Simulation summary

r2SCAN+U gives Mo2O3 (Immm) a ΔEf of -1.84 eV/atom.

r2SCAN meta-GGA predicts that CdMn3Te4 (I-42m) has a ΔEf of -0.58 eV/atom.